Compound & Space group & Theory & Average first-shell bond length around the Cl site [angstrom] \\
\hline
BaLaCl$_5$ & C2/c & hybrid DFT (HSE06) & 3.306 \\